First-principles data

[rev-vdW-DF2] single adatom of Pb on a one-layer-thick MoSe₂ sheet (remark: the same calculation in r2SCAN+rVV10 missed its lab check on metal adatoms): adatom adsorption energy E_ads (gas-phase atom as zero, negative if bound) = -1.080 eV
[r²SCAN+rVV10] single lead atom on the ruthenium (0001) surface covered by a full monolayer of hydrogen at fcc hollow sites (remark: this method missed its lab check on metal adatoms): adatom adsorption energy E_ads (gas-phase atom as zero, negative if bound) = -3.144 eV
[r²SCAN+rVV10] single Co adatom on the Cu(111) surface alloy with 25 at.% Cr in the outermost layer (remark: this method missed its lab check on metal adatoms; functionals disagree on its spin; the added element's arrangement is assumed): adatom adsorption energy E_ads (gas-phase atom as zero, negative if bound) = -3.346 eV
[RPBE] single Pd atom adsorbed on the pristine β-Mo₂N(001) surface (remark: the same calculation in r2SCAN+rVV10 missed its lab check on metal adatoms): adatom adsorption energy E_ads (gas-phase atom as zero, negative if bound) = -3.332 eV
[r²SCAN+rVV10] a single Ir adatom on Hf(0001) (remark: this method missed its lab check on metal adatoms; the program warned about an electronic state; the slab's magnetism may be an artefact): adatom adsorption energy E_ads (gas-phase atom as zero, negative if bound) = -8.484 eV
[DFT (PBEsol)] lone Fe ad-atom on W(211) (remark: the same calculation in r2SCAN+rVV10 missed its lab check on metal adatoms): adatom adsorption energy E_ads (gas-phase atom as zero, negative if bound) = -5.516 eV
[r²SCAN+rVV10] a single Ti adatom on Ta(110) under 3% of biaxial compression (remark: this method missed its lab check on metal adatoms; functionals disagree on its spin): adatom adsorption energy E_ads (gas-phase atom as zero, negative if bound) = -4.653 eV
[r²SCAN+rVV10] one Ir atom adsorbed on a monolayer of h-BN (remark: this method missed its lab check on metal adatoms; functionals disagree on its spin): adatom adsorption energy E_ads (gas-phase atom as zero, negative if bound) = -1.061 eV
[RPBE] lone Cr ad-atom on Pd(100) (remark: the same calculation in r2SCAN+rVV10 missed its lab check on metal adatoms; the slab's magnetism may be an artefact): adatom adsorption energy E_ads (gas-phase atom as zero, negative if bound) = -3.052 eV
[RPBE] lone C ad-atom on Nb(110) (remark: not checked against measurements; the adatom is metastable, as it's lower once it enters or rearranges the surface): adatom adsorption energy E_ads (gas-phase atom as zero, negative if bound) = -8.033 eV
[r²SCAN+rVV10] lone Ti ad-atom on Ir(110) (remark: this method missed its lab check on metal adatoms; the program warned about an electronic state; the slab's magnetism may be an artefact): adatom adsorption energy E_ads (gas-phase atom as zero, negative if bound) = -7.069 eV
[DFT (PBEsol)] lone Co ad-atom on Al(110) (remark: the same calculation in r2SCAN+rVV10 missed its lab check on metal adatoms; the adatom is metastable, as it's lower once it enters or rearranges the surface): adatom adsorption energy E_ads (gas-phase atom as zero, negative if bound) = -5.821 eV
[r²SCAN+rVV10] lone Rh ad-atom on Zr(0001) (remark: this method missed its lab check on metal adatoms; the adatom is metastable, as it's lower once it enters or rearranges the surface; the slab's magnetism may be an artefact): adatom adsorption energy E_ads (gas-phase atom as zero, negative if bound) = -6.530 eV
[rev-vdW-DF2] single Cl atom adsorbed on the pristine β-Si₃N₄(0001) surface (remark: not checked against measurements; the adatom is metastable, as it's lower once it enters or rearranges the surface; the surface is metastable, as it has a lower form): adatom adsorption energy E_ads (gas-phase atom as zero, negative if bound) = -3.224 eV
[r²SCAN+rVV10] a single Na adatom on Si(100)-(2×1), with one Cl on each dimer atom (remark: this method missed its lab check on metal adatoms; may depend on the cell and k-mesh): adatom adsorption energy E_ads (gas-phase atom as zero, negative if bound) = -2.379 eV
[rev-vdW-DF2] single H adatom on clean InP(110) (remark: not checked against measurements): adatom adsorption energy E_ads (gas-phase atom as zero, negative if bound) = -2.165 eV
[RPBE] lone Pb ad-atom on Ti(0001) (remark: the same calculation in r2SCAN+rVV10 missed its lab check on metal adatoms): adatom adsorption energy E_ads (gas-phase atom as zero, negative if bound) = -3.540 eV
[RPBE] lone H ad-atom on Re(0001) (remark: not checked against measurements): adatom adsorption energy E_ads (gas-phase atom as zero, negative if bound) = -2.933 eV
[DFT (PBEsol)] isolated Mn adatom on strained Mo(110) (in-plane εxx = εyy = −3%) (remark: the same calculation in r2SCAN+rVV10 missed its lab check on metal adatoms): adatom adsorption energy E_ads (gas-phase atom as zero, negative if bound) = -3.711 eV
[DFT (PBEsol)] Ag single adatom on one-layer WSe₂, 3% biaxial stretch (remark: the same calculation in r2SCAN+rVV10 missed its lab check on metal adatoms): adatom adsorption energy E_ads (gas-phase atom as zero, negative if bound) = -0.721 eV
[r²SCAN+rVV10] single platinum adatom on platinum (111) with a quarter-monolayer iodine coverage (remark: this method missed its lab check on metal adatoms; the adatom is metastable, as it's lower once it enters or rearranges the surface; the slab's magnetism may be an artefact; the added element's arrangement is assumed): adatom adsorption energy E_ads (gas-phase atom as zero, negative if bound) = -5.554 eV
[RPBE] lone S ad-atom on Ag(111) (remark: not checked against measurements): adatom adsorption energy E_ads (gas-phase atom as zero, negative if bound) = -3.192 eV
[HSE06+D3(BJ)//r²SCAN+rVV10] a single Ir adatom on monolayer 1T-ZrS2 (remark: the same calculation in r2SCAN+rVV10 missed its lab check on metal adatoms): adatom adsorption energy E_ads (gas-phase atom as zero, negative if bound) = -5.122 eV
[DFT (PBEsol)] lone Sb ad-atom on Rh(111) (remark: not checked against measurements): adatom adsorption energy E_ads (gas-phase atom as zero, negative if bound) = -5.002 eV
[r²SCAN+rVV10] individual Sb adatom on the TiN(111) slab whose next-layer N sites are saturated with adsorbed NH (remark: not checked against measurements; it has partly or wholly broken a bond of the surface; an idealized termination): adatom adsorption energy E_ads (gas-phase atom as zero, negative if bound) = -1.380 eV
[r²SCAN+rVV10] single Sb adatom on bare CoSi2(111), ending in a Si-Co-Si trilayer (remark: not checked against measurements): adatom adsorption energy E_ads (gas-phase atom as zero, negative if bound) = -4.011 eV
[HSE06+D3(BJ)//r²SCAN+rVV10] Os on 1L 1T-PtSe₂ (one adsorbed atom) (remark: the same calculation in r2SCAN+rVV10 missed its lab check on metal adatoms; the adatom is metastable, as it's lower once it enters or rearranges the surface; functionals disagree on its spin): adatom adsorption energy E_ads (gas-phase atom as zero, negative if bound) = -3.023 eV
[r²SCAN+rVV10] single Mg adatom on clean TaC(100) (remark: this method missed its lab check on metal adatoms): adatom adsorption energy E_ads (gas-phase atom as zero, negative if bound) = -1.255 eV